## clean Cu(111) surface, surface Cu atom (bonded to 9 Cu, and to N of the adsorbate; 0.2 Å above the adsorbate-free surface's top heavy atom) beside intact adsorbed HNEtMe, coverage 1.14 per nm²
PBEsol ΔSCF on r2SCAN+rVV10 geometries results
remark: its lab check passed, but had no case like this
Cu 2p3/2 core-level binding energy relative to E_F (calibrated against one experimental peak): 932.49 eV
XPS chemical shift of Cu 2p3/2 from the substrate component: -0.32 eV